DFT results

Within AM05, potassium cadmium phosphide (K4CdP2) (R-3m) is found to have a computed band gap of 0.88 eV.